Computed values

Calculations on Cd₅S₃Te₂ (space group I4̄m2, no. 119) with PET-MAD-S 1.6 (machine-learned potential) yield a GH of 15.33 GPa, a Hill-averaged Young's modulus of 41.71 GPa, an elastic stiffness constant C11 of 77.38 GPa, an elastic stiffness constant C12 of 30.84 GPa, an elastic stiffness constant C13 of 43.82 GPa and an elastic stiffness constant C33 of 56.72 GPa.

With Stillinger-Weber (force field), we obtain for Hg₃Se₂Te (space group Imm2, no. 44) a GH of 16.92 GPa, a Hill-averaged Young's modulus of 45.41 GPa, a Poisson's ratio from the Hill-averaged bulk and shear moduli of 0.342, a speed of sound (longitudinal, polycrystalline) of 2.931 km/s, a shear sound speed (polycrystalline) of 1.435 km/s and a Debye temperature from elastic constants of 154.6 K.

With DFT (PBEsol), we obtain for Pb2CrSbO6 (space group C2/m) a GH of 67.32 GPa, a Hill-averaged Young's modulus of 178.1 GPa, a maximum site-projected spin moment of 2.468 μ_B, a Poisson's ratio from the Hill-averaged bulk and shear moduli of 0.322, a speed of sound (longitudinal, polycrystalline) of 5.295 km/s and a shear sound speed (polycrystalline) of 2.711 km/s.

With PET-OMAD-S (machine-learned potential), we obtain for MgCd3Se2Te2 (space group Cmm2) a GH of 13.00 GPa, a Hill-averaged Young's modulus of 35.45 GPa, a Poisson's ratio from the Hill-averaged bulk and shear moduli of 0.364, a speed of sound (longitudinal, polycrystalline) of 3.407 km/s, a shear sound speed (polycrystalline) of 1.575 km/s and a Debye temperature from elastic constants of 168.7 K.

With DFT-LDA, we obtain for Ga₄Te₃Se (space group P3m1, no. 156) a GH of 18.02 GPa, a Hill-averaged Young's modulus of 44.93 GPa, an elastic stiffness constant C11 of 81.93 GPa, an elastic stiffness constant C12 of 21.46 GPa, an elastic stiffness constant C13 of 12.19 GPa and an elastic stiffness constant C33 of 35.51 GPa.

Calculations on AgIn₂AsSe₂ (space group I4̄m2, no. 119) with DFT (PBEsol) yield a GH of 17.28 GPa, a Hill-averaged Young's modulus of 46.88 GPa, an elastic stiffness constant C11 of 84.37 GPa, an elastic stiffness constant C12 of 32.31 GPa, an elastic stiffness constant C13 of 46.75 GPa and an elastic stiffness constant C33 of 68.41 GPa.

With PET-MAD-S 1.6 (machine-learned potential), we obtain for BeZnTe2 (space group I-42d) a GH of 30.79 GPa, a Hill-averaged Young's modulus of 76.69 GPa, an elastic stiffness constant C11 of 78.01 GPa, an elastic stiffness constant C12 of 37.24 GPa, an elastic stiffness constant C13 of 36.28 GPa and an elastic stiffness constant C33 of 76.34 GPa.

Calculations on PbCaF₄ (space group P4/mmm, no. 123) with PET-MAD-S 1.6+D3(BJ) (machine-learned potential) yield a GH of 30.52 GPa, a Hill-averaged Young's modulus of 81.06 GPa, an elastic stiffness constant C11 of 114.5 GPa, an elastic stiffness constant C12 of 59.54 GPa, an elastic stiffness constant C13 of 54.57 GPa and an elastic stiffness constant C33 of 142.8 GPa.

With PET-OMAD-S (machine-learned potential), we obtain for SnPtTe₄ (space group Imma, no. 74) a GH of 12.36 GPa, a Hill-averaged Young's modulus of 31.76 GPa, a Poisson's ratio from the Hill-averaged bulk and shear moduli of 0.285, a speed of sound (longitudinal, polycrystalline) of 2.294 km/s, a shear sound speed (polycrystalline) of 1.258 km/s and a Debye temperature from elastic constants of 135.6 K.

With PET-MAD-S 1.6 (machine-learned potential), we obtain for BeCd₄Se₅ (space group R3m, no. 160) a GH of 16.52 GPa, a Hill-averaged Young's modulus of 44.74 GPa, an elastic stiffness constant C11 of 69.44 GPa, an elastic stiffness constant C12 of 39.90 GPa, an elastic stiffness constant C13 of 35.85 GPa and an elastic stiffness constant C33 of 101.7 GPa.

With PET-OMAD-S (machine-learned potential), we obtain for Zn₄SSe₂Te (space group Amm2, no. 38) a GH of 26.59 GPa, a Hill-averaged Young's modulus of 69.56 GPa, a Poisson's ratio from the Hill-averaged bulk and shear moduli of 0.308, a speed of sound (longitudinal, polycrystalline) of 4.275 km/s, a shear sound speed (polycrystalline) of 2.252 km/s and a Debye temperature from elastic constants of 263.9 K.

With MACE-MPA-0 (machine-learned potential), we obtain for CaCu₄P₂ (space group R3̄m, no. 166) a GH of 36.68 GPa, a Hill-averaged Young's modulus of 97.89 GPa, an elastic stiffness constant C11 of 178.8 GPa, an elastic stiffness constant C12 of 91.72 GPa, an elastic stiffness constant C13 of 46.53 GPa and an elastic stiffness constant C33 of 166.4 GPa.

With PET-OMAD-S (machine-learned potential), we obtain for LaTiP₂ (space group R3̄m, no. 166) a GH of 56.40 GPa, a Hill-averaged Young's modulus of 141.8 GPa, an elastic stiffness constant C11 of 169.2 GPa, an elastic stiffness constant C12 of 58.38 GPa, an elastic stiffness constant C13 of 65.13 GPa and an elastic stiffness constant C33 of 162.2 GPa.

Calculations on BaPt₃Ga₂ (space group P6/mmm, no. 191) with DFT (PBEsol) yield a GH of 62.66 GPa, a Hill-averaged Young's modulus of 163.0 GPa, an elastic stiffness constant C11 of 217.2 GPa, an elastic stiffness constant C12 of 79.63 GPa, an elastic stiffness constant C13 of 95.84 GPa and an elastic stiffness constant C33 of 258.4 GPa.

With PET-OMAD-S (machine-learned potential), we obtain for BaCa₄Cd (space group P4/mmm, no. 123) a GH of 10.60 GPa, a Hill-averaged Young's modulus of 26.60 GPa, an elastic stiffness constant C11 of 35.51 GPa, an elastic stiffness constant C12 of 6.20 GPa, an elastic stiffness constant C13 of 14.21 GPa and an elastic stiffness constant C33 of 23.17 GPa.

Calculations on CaCo₃B₂ (space group P6/mmm, no. 191) with SevenNet-l3i5 (machine-learned potential) yield a GH of 78.83 GPa, a Hill-averaged Young's modulus of 207.3 GPa, an elastic stiffness constant C11 of 287.4 GPa, an elastic stiffness constant C12 of 120.8 GPa, an elastic stiffness constant C13 of 152.9 GPa and an elastic stiffness constant C33 of 249.2 GPa.

With PET-OMat-S (machine-learned potential), we obtain for Hf₇Ir (space group I4/mmm, no. 139) a GH of 26.56 GPa, a Hill-averaged Young's modulus of 74.15 GPa, an elastic stiffness constant C11 of 167.1 GPa, an elastic stiffness constant C12 of 88.51 GPa, an elastic stiffness constant C13 of 102.5 GPa and an elastic stiffness constant C33 of 146.3 GPa.

With DFT (r2SCAN), we obtain for MgTa2S6 (space group C2/m) a GH of 8.72 GPa, a Hill-averaged Young's modulus of 23.49 GPa, a Poisson's ratio from the Hill-averaged bulk and shear moduli of 0.346, a speed of sound (longitudinal, polycrystalline) of 3.003 km/s and a shear sound speed (polycrystalline) of 1.455 km/s.

Calculations on Mg2CuGaSe4 (space group I-42m) with PET-OMAD-S (machine-learned potential) yield a GH of 19.58 GPa, a Hill-averaged Young's modulus of 52.48 GPa, an elastic stiffness constant C11 of 69.88 GPa, an elastic stiffness constant C12 of 46.09 GPa, an elastic stiffness constant C13 of 46.67 GPa and an elastic stiffness constant C33 of 73.53 GPa.

With PET-OMAD-S (machine-learned potential), we obtain for ScInS₂ (space group R3m, no. 160) a GH of 27.43 GPa, a Hill-averaged Young's modulus of 69.66 GPa, an elastic stiffness constant C11 of 86.49 GPa, an elastic stiffness constant C12 of 27.58 GPa, an elastic stiffness constant C13 of 29.10 GPa and an elastic stiffness constant C33 of 112.9 GPa.

Calculations on ScGaBi₂S₆ (space group Pm, no. 6) with PBE0 yield a GH of 17.37 GPa, a Hill-averaged Young's modulus of 44.40 GPa, a highest zone-center phonon frequency of the computed cell of 363.8 cm-1, an excess enthalpy over a mechanical mixture of P21/m ScBiS₃ and P21/m GaBiS₃ of 23.13 meV per atom, a Poisson's ratio from the Hill-averaged bulk and shear moduli of 0.278 and a speed of sound (longitudinal, polycrystalline) of 3.443 km/s.

Calculations on PdInSn (space group P6₃mc, no. 186) with PET-OMat-S (machine-learned potential) yield a GH of 12.16 GPa, a Hill-averaged Young's modulus of 34.26 GPa, an elastic stiffness constant C11 of 75.96 GPa, an elastic stiffness constant C12 of 64.45 GPa, an elastic stiffness constant C13 of 49.60 GPa and an elastic stiffness constant C33 of 82.66 GPa.

Calculations on SrAs2Se2S2 (space group P1) with DFT (PBEsol) yield a GH of 7.89 GPa, a Hill-averaged Young's modulus of 21.02 GPa, a highest zone-center phonon frequency of the computed cell of 366.2 cm-1, an excess enthalpy over a mechanical mixture of P1 SrAs₂S₄ and P1 SrAs₂Se₄ of -3.771 meV per atom, a Poisson's ratio from the Hill-averaged bulk and shear moduli of 0.332 and a speed of sound (longitudinal, polycrystalline) of 2.772 km/s.

With PET-OMat-S (machine-learned potential), we obtain for CrCo5 (space group Cmmm) a GH of 111.9 GPa, a Hill-averaged Young's modulus of 264.5 GPa, a Poisson's ratio from the Hill-averaged bulk and shear moduli of 0.182, a speed of sound (longitudinal, polycrystalline) of 5.708 km/s, a shear sound speed (polycrystalline) of 3.559 km/s and a Debye temperature from elastic constants of 527.2 K.